Calculated properties

Crystal; Symmetry; Method; Result
triclinic BeCu₁₅B₁₆PSe₃₁; P1; r2SCANh; energy relative to competing phases 33 meV atom⁻¹
tetragonal Zn₉CuNi₁₂RbSb₂; P4/mmm; r2SCAN meta-GGA; "energy relative to competing phases 23 meV atom⁻¹; density of states at the Fermi level 0.30 per eV per atom"